{"compound": "NH2-terminated α-cristobalite SiO2(101) (4.9 groups per nm²)", "system": "reaction N-H* + ZrCl4 → N-ZrCl3* + HCl (first ligand exchange), calculated in a cell of 1.63 square nanometers", "method": "r²SCAN+rVV10", "remark": "the surface is metastable, as it has a lower form", "highest occupied level of the slab relative to the vacuum level before the reaction [eV]": -5.93, "E_LUMO − E_vac of the slab before reaction [eV]": -0.50, "change in outward electric dipole moment per cell on forming the activated complex from the unreacted surface [e Å]": -1.58}
{"compound": "a-Si2N2O slab carrying 1.7 NH2, 3.4 OH and 3.4 NH per nm² of surface", "system": "etch step (*NH)2(*O)Si(OH) + HF(g) → (*NH)2(*O)SiF + H2O(g) (HF replacing OH, with a neighbouring group of the surface as the proton's relay), 1.18 nm² slab cell, reaction at the Si with starting bonds of 1.62 and 1.66 Å to O and 1.70 and 1.73 Å to N, of which the 1.62 Å one is cleaved", "method": "r²SCAN+rVV10", "remark": "one patch of a glass that a learned potential made; one site of one small amorphous model; the surface is metastable, as it has a lower form", "highest occupied level of the slab relative to the vacuum level before reaction [eV]": -5.58, "vacuum-aligned LUMO level of the starting slab [eV]": -1.14}
{"compound": "HF-covered Si(111):H (one H atop each top-layer Si atom, 2.6 adsorbed HF per nm²)", "system": "simulation cell with a 1.15 nm² cross-section parallel to the surface", "method": "r²SCAN+rVV10", "remark": "a rebuilt layer, which a real surface needn't reach; this method missed its lab check on level shifts", "highest occupied state of the slab relative to the vacuum level [eV]": -5.47, "vacuum-aligned CBM energy of the slab [eV]": -4.08}
{"compound": "AlN(0001), with NH2 on three in four of the top Al atoms and NH3 on the rest", "system": "1.00 nm² cell", "method": "HSE06-D3(BJ)//r²SCAN+rVV10", "remark": "one edge is a state of the slab's back; the polar slab has an unscreened field", "slab HOMO energy vs. vacuum [eV]": -5.87, "slab CBM position on the absolute (vacuum) energy scale [eV]": -2.40}
{"compound": "amorphous Si3N4 with 4.3 F and 4.3 NH per nm²", "system": "etch step (*N)2SiF2 + CH3F(g) → (*N)SiF3 + *N(CH3) (CH3F breaking the Si-N back bond; once the site has reacted with 1 HF), at the Si that starts bonded to F at 1.58, F at 1.58, N at 1.72 and N at 1.74 Å, whose 1.72 Å bond breaks, 1.16 nm² cell", "method": "r²SCAN+rVV10", "remark": "one patch of a glass that a learned potential made; one site of one small amorphous model; the surface is metastable, as it has a lower form", "highest occupied level of the slab relative to the vacuum level before reaction [eV]": -6.28, "vacuum-aligned LUMO level of the starting slab [eV]": -2.10, "change Δp in the outward component of the cell's electric dipole moment from the starting surface to the activated complex [e Å]": 0.29, "Hirshfeld charge at the saddle point on the N atom taking part in the reaction [e]": -0.30}
{"compound": "amorphous Al2O3 surface with an OH density of 7.2 nm⁻²", "system": "inhibitor layer of 1-hexyne (bound by BuCCH + H* → C6H11*), supercell area 1.11 nm², surface density 0.9 molecules per nm²", "method": "r²SCAN+rVV10", "remark": "one patch of a glass that a learned potential made; sensitive to the site; the slab has a lower form; this layer may not form", "slab HOMO energy vs. vacuum [eV]": -5.68, "slab CBM position on the absolute (vacuum) energy scale [eV]": -2.21}
{"compound": "Si0.5Ge0.5(100)-(2×1):F (one F per dimer atom)", "system": "etch step (*Si)2SiF2 → the surface without it + SiF2(g) (SiF2 leaving; once the site has reacted with 1 F2), silicon atom with starting bonds of 1.59 and 1.59 Å to fluorine and 2.34 and 2.34 Å to silicon, losing the 2.34 Å bond, 1.22 nm² simulation cell", "method": "r²SCAN+rVV10", "remark": "its k-points omit Γ, so the gap may be too wide; one random arrangement of the alloy", "highest occupied level of the slab relative to the vacuum level before reaction [eV]": -7.05, "vacuum-aligned LUMO level of the starting slab [eV]": -5.57, "E_HOMO − E_vac of the slab (after the step, any gaseous product desorbed) [eV]": -7.04, "position of the slab's lowest empty electronic level after the step and loss of any gaseous product (vacuum level set to zero) [eV]": -6.30}
{"compound": "0.9 HCl/nm² adsorbed on hydroxylated monoclinic HfO2(001) with an initial bridging-OH coverage of 7.6 nm⁻²", "system": "simulation cell with a 1.05 nm² cross-section parallel to the surface", "method": "r²SCAN+rVV10", "highest occupied state of the slab relative to the vacuum level [eV]": -7.07, "vacuum-aligned CBM energy of the slab [eV]": -2.37}